crystal  symmetry  functional  formation energy [eV per atom]
ordered ZrTe0.5Se0.5  Amm2, no. 38  r2SCAN+SOC  -1.2